Compound & Symmetry & System & Method & Remark & Result \\
\hline
TaHoO4 & P2/c & (010) face & r2SCAN meta-GGA & on (010), nearest to Ho and O & Ea(H2* dissociation, r2SCAN) 1.53 eV; r2SCAN H2(g) dissociative chemisorption barrier 1.41 eV; r2SCAN TS energy for H2 dissociation relative to the gas-phase molecule and clean surface 1.41 eV \\
Co21Mn2B6 & Fm-3m & (111) face & r2SCAN meta-GGA & on the MnB3 side of (111), next to Co & Ea(H2* dissociation, r2SCAN) 0.02 eV; r2SCAN TS energy for H2 dissociation relative to the gas-phase molecule and clean surface -0.05 eV \\
ZnSe & - & (110) face & r2SCAN meta-GGA & on (110), next to Se and Zn & Ea(H2* dissociation, r2SCAN) 1.21 eV; r2SCAN H2(g) dissociative chemisorption barrier 1.164 eV; adsorption energy ΔE_ads of H2 dissociated into neighboring fragments, calculated with r2SCAN 1.02 eV; r2SCAN TS energy for H2 dissociation relative to the gas-phase molecule and clean surface 1.16 eV \\
Ga2Mg6Ca & P4/mmm & (112) face & r2SCAN meta-GGA & on (112), next to Ca, Ga and Mg & Ea(H2* dissociation, r2SCAN) 0.44 eV; r2SCAN H2(g) dissociative chemisorption barrier 0.343 eV; adsorption energy ΔE_ads of H2 dissociated into neighboring fragments, calculated with r2SCAN -0.42 eV; r2SCAN TS energy for H2 dissociation relative to the gas-phase molecule and clean surface 0.34 eV \\